the study of a defect in HSE06 (with r2SCAN's lattice and size correction) run on rutile stannic oxide, Mo incorporated on the Sn sublattice (MoSn) finished: donor ionisation energy E_C − E_D calculated with HSE06 = 0.18 eV, HSE06 trap depth of the deepest defect level, relative to the nearest band edge = 1.14 eV
the study of a defect in HSE06 (with r2SCAN's lattice and size correction) run on Ba3Sn2P4 (P21/c), interstitial H finished: donor ionisation energy E_C − E_D calculated with HSE06 = 0.23 eV, HSE06 acceptor ionisation energy of the defect, measured from the top of the valence band = 1.15 eV, HSE06 trap depth of the deepest defect level, relative to the nearest band edge = 0.23 eV, H⁺ interstitial formation energy at the valence band edge with respect to gas-phase H2 (HSE06 hybrid functional) = 0.02 eV
a hydrogen-like model (on r2SCAN+rVV10's band mass) run on Bi2Ge2S5 (P-3m1), Bi on Ge's site (remark: a hydrogen-like estimate) finished: donor ionisation energy E_C − E_D calculated with HSE06 = 0.00 eV, HSE06 trap depth of the deepest defect level, relative to the nearest band edge = 0.00 eV
a hydrogen-like model (on r2SCAN's band mass) run on CdAlSbSe (R3m), B incorporated on the Cd sublattice (BCd) (remark: a hydrogen-like estimate) finished: donor ionisation energy E_C − E_D calculated with HSE06 = 0.02 eV, HSE06 trap depth of the deepest defect level, relative to the nearest band edge = 0.02 eV
the study of a defect in HSE06 (with r2SCAN+rVV10's lattice and size correction) run on MgSnAsP (I212121), H interstitial (H_i) finished: donor ionisation energy E_C − E_D calculated with HSE06 = 0.39 eV, HSE06 acceptor ionisation energy of the defect, measured from the top of the valence band = 1.34 eV, HSE06 trap depth of the deepest defect level, relative to the nearest band edge = 0.39 eV, H⁺ interstitial formation energy at the valence band edge with respect to gas-phase H2 (HSE06 hybrid functional) = 0.41 eV
a hydrogen-like model (on r2SCAN+rVV10's band mass) run on Cu2CdSnTe2Se2 (Fmm2), Ag interstitial (Ag_i) (remark: a hydrogen-like estimate) finished: donor ionisation energy E_C − E_D calculated with HSE06 = 0.01 eV, HSE06 trap depth of the deepest defect level, relative to the nearest band edge = 0.01 eV
the study of a defect in HSE06 (with r2SCAN+rVV10's lattice and size correction) run on ruthenium tetracarbonyl (Ibam), Li incorporated on the Ru sublattice (LiRu) finished: donor ionisation energy E_C − E_D calculated with HSE06 = 2.61 eV, HSE06 acceptor ionisation energy of the defect, measured from the top of the valence band = 1.22 eV, HSE06 trap depth of the deepest defect level, relative to the nearest band edge = 1.22 eV
a hydrogen-like model (on r2SCAN+rVV10's band mass) run on CdInPS (R3m), Sn incorporated on the In sublattice (SnIn) (remark: a hydrogen-like estimate) finished: donor ionisation energy E_C − E_D calculated with HSE06 = 0.01 eV, HSE06 trap depth of the deepest defect level, relative to the nearest band edge = 0.01 eV
a hydrogen-like model (on r2SCAN+rVV10's band mass) run on ordered AlSb0.25As0.75 (P-43m), Te incorporated on the As sublattice (TeAs) (remark: a hydrogen-like estimate) finished: donor ionisation energy E_C − E_D calculated with HSE06 = 0.03 eV, HSE06 trap depth of the deepest defect level, relative to the nearest band edge = 0.03 eV
the study of a defect in HSE06 (with r2SCAN+rVV10's lattice and size correction) run on SnPOF7 (Pbca), Bi incorporated on the Sn sublattice (BiSn) finished: donor ionisation energy E_C − E_D calculated with HSE06 = 5.06 eV, HSE06 acceptor ionisation energy of the defect, measured from the top of the valence band = 2.89 eV, HSE06 trap depth of the deepest defect level, relative to the nearest band edge = 2.89 eV
the study of a defect in HSE06 (with r2SCAN's lattice and size correction) run on BeGeN2 (Pna21), Co interstitial (Co_i) finished: donor ionisation energy E_C − E_D calculated with HSE06 = 1.34 eV, HSE06 acceptor ionisation energy of the defect, measured from the top of the valence band = 4.06 eV, HSE06 trap depth of the deepest defect level, relative to the nearest band edge = 1.34 eV
the study of a defect in HSE06 (with r2SCAN+rVV10's lattice and size correction) run on Ag2MgGeSe4 (I-4), Se interstitial (Se_i) finished: donor ionisation energy E_C − E_D calculated with HSE06 = 1.41 eV, HSE06 trap depth of the deepest defect level, relative to the nearest band edge = 0.27 eV
the study of a defect in HSE06 (with r2SCAN+rVV10's lattice and size correction) run on hatchite (TlAgPbAs2S5), Pd incorporated on the As sublattice (PdAs) finished: donor ionisation energy E_C − E_D calculated with HSE06 = 1.93 eV, HSE06 acceptor ionisation energy of the defect, measured from the top of the valence band = 0.63 eV, HSE06 trap depth of the deepest defect level, relative to the nearest band edge = 0.63 eV
the study of a defect in HSE06 (with r2SCAN's lattice and size correction) run on Li2TaNbO6 (R3), O interstitial (O_i) finished: donor ionisation energy E_C − E_D calculated with HSE06 = 3.56 eV, HSE06 acceptor ionisation energy of the defect, measured from the top of the valence band = 2.89 eV, HSE06 trap depth of the deepest defect level, relative to the nearest band edge = 2.26 eV
a hydrogen-like model (on r2SCAN's band mass) run on CaFe2O4-type strontium indate, Cl incorporated on the O sublattice (ClO) (remark: a hydrogen-like estimate) finished: donor ionisation energy E_C − E_D calculated with HSE06 = 0.02 eV, HSE06 trap depth of the deepest defect level, relative to the nearest band edge = 0.02 eV
the study of a defect in HSE06 (with r2SCAN's lattice and size correction) run on ZnBe3Te4 (P-43m), F on Te's site finished: donor ionisation energy E_C − E_D calculated with HSE06 = 1.24 eV, HSE06 acceptor ionisation energy of the defect, measured from the top of the valence band = 1.45 eV, HSE06 trap depth of the deepest defect level, relative to the nearest band edge = 1.24 eV
the study of a defect in HSE06 (with r2SCAN's lattice and size correction) run on Zn2SnSiAs4 (I-4), W on Sn's site finished: donor ionisation energy E_C − E_D calculated with HSE06 = 1.08 eV, HSE06 acceptor ionisation energy of the defect, measured from the top of the valence band = 1.24 eV, HSE06 trap depth of the deepest defect level, relative to the nearest band edge = 0.34 eV
the study of a defect in HSE06 (in r2SCAN's lattice) run on La2SnO5 (Pnma), Sb incorporated on the Sn sublattice (SbSn) finished: donor ionisation energy E_C − E_D calculated with HSE06 = 0.94 eV, HSE06 trap depth of the deepest defect level, relative to the nearest band edge = 0.94 eV
the study of a defect in HSE06 (with r2SCAN's lattice and size correction) run on ZnAl2GeN4 (I-42m), Mn incorporated on the Zn sublattice (MnZn) finished: donor ionisation energy E_C − E_D calculated with HSE06 = 3.41 eV, HSE06 trap depth of the deepest defect level, relative to the nearest band edge = 0.84 eV
a hydrogen-like model (on r2SCAN+rVV10's band mass) run on ordered InSb0.125As0.875 (F-43m), Se incorporated on the As sublattice (SeAs) (remark: a hydrogen-like estimate) finished: donor ionisation energy E_C − E_D calculated with HSE06 = 0.00 eV, HSE06 trap depth of the deepest defect level, relative to the nearest band edge = 0.00 eV
the study of a defect in HSE06 (with r2SCAN's lattice and size correction) run on ilmenite-type zinc metatitanate, Nb incorporated on the Ti sublattice (NbTi) finished: donor ionisation energy E_C − E_D calculated with HSE06 = 0.83 eV, HSE06 acceptor ionisation energy of the defect, measured from the top of the valence band = 4.35 eV, HSE06 trap depth of the deepest defect level, relative to the nearest band edge = 0.83 eV
the study of a defect in HSE06 (with r2SCAN's lattice and size correction) run on Al2CTe (I-42d), Ni interstitial (Ni_i) finished: donor ionisation energy E_C − E_D calculated with HSE06 = 0.33 eV, HSE06 trap depth of the deepest defect level, relative to the nearest band edge = 0.33 eV
a hydrogen-like model (on r2SCAN's band mass) run on Bi2O2S (Pnnm), Br on O's site (remark: a hydrogen-like estimate) finished: donor ionisation energy E_C − E_D calculated with HSE06 = 0.00 eV, HSE06 trap depth of the deepest defect level, relative to the nearest band edge = 0.00 eV
the study of a defect in HSE06 (with r2SCAN's lattice and size correction) run on scheelite-type scandium vanadate (I41/a), Ca incorporated on the Sc sublattice (Ca_Sc) finished: donor ionisation energy E_C − E_D calculated with HSE06 = 3.14 eV, HSE06 acceptor ionisation energy of the defect, measured from the top of the valence band = 0.96 eV
the study of a defect in HSE06 (with r2SCAN's lattice and size correction) run on ordered In0.5Al0.5P (P-4m2), Fe interstitial (Fe_i) finished: donor ionisation energy E_C − E_D calculated with HSE06 = 0.13 eV, HSE06 acceptor ionisation energy of the defect, measured from the top of the valence band = 2.24 eV, HSE06 trap depth of the deepest defect level, relative to the nearest band edge = 0.63 eV
the study of a defect in HSE06 (with r2SCAN's lattice and size correction) run on Ga27As26N (P1), Nb incorporated on the Ga sublattice (NbGa) finished: donor ionisation energy E_C − E_D calculated with HSE06 = 0.79 eV, HSE06 trap depth of the deepest defect level, relative to the nearest band edge = 0.26 eV
the study of a defect in HSE06 (with r2SCAN+rVV10's lattice and size correction) run on SbAs3Te6 (P21/m), interstitial H finished: donor ionisation energy E_C − E_D calculated with HSE06 = 0.37 eV, HSE06 acceptor ionisation energy of the defect, measured from the top of the valence band = 0.37 eV, HSE06 trap depth of the deepest defect level, relative to the nearest band edge = 0.37 eV, H⁺ interstitial formation energy at the valence band edge with respect to gas-phase H2 (HSE06 hybrid functional) = 0.95 eV
a hydrogen-like model (on r2SCAN's band mass) run on Ag2CdSnTe4 (I-42m), H interstitial (H_i) (remark: a hydrogen-like estimate) finished: donor ionisation energy E_C − E_D calculated with HSE06 = 0.01 eV, HSE06 trap depth of the deepest defect level, relative to the nearest band edge = 0.01 eV
the study of a defect in HSE06 (with r2SCAN's lattice and size correction) run on alpha-yttrium pyrosilicate, Cl incorporated on the O sublattice (ClO) finished: donor ionisation energy E_C − E_D calculated with HSE06 = 2.06 eV, HSE06 acceptor ionisation energy of the defect, measured from the top of the valence band = 4.49 eV, HSE06 trap depth of the deepest defect level, relative to the nearest band edge = 2.06 eV
the study of a defect in HSE06 (with r2SCAN's lattice and size correction) run on Ga2SiTe (I-42d), Mo incorporated on the Ga sublattice (MoGa) finished: donor ionisation energy E_C − E_D calculated with HSE06 = 0.94 eV, HSE06 acceptor ionisation energy of the defect, measured from the top of the valence band = 1.10 eV, HSE06 trap depth of the deepest defect level, relative to the nearest band edge = 0.52 eV
a hydrogen-like model (on r2SCAN's band mass) run on YScN2 (R-3m), W incorporated on the Sc sublattice (WSc) (remark: a hydrogen-like estimate) finished: donor ionisation energy E_C − E_D calculated with HSE06 = 0.00 eV, HSE06 trap depth of the deepest defect level, relative to the nearest band edge = 0.01 eV
the study of a defect in HSE06 (with r2SCAN+rVV10's lattice and size correction) run on Zn3TeSe2 (Cc), interstitial F finished: donor ionisation energy E_C − E_D calculated with HSE06 = 1.69 eV, HSE06 acceptor ionisation energy of the defect, measured from the top of the valence band = 0.58 eV, HSE06 trap depth of the deepest defect level, relative to the nearest band edge = 0.58 eV